Calculated properties

- LaAuS2 (space group Pmma, No. 51), (001) slab, 5.8 Å slab: HISS calculated band gap 2.14 eV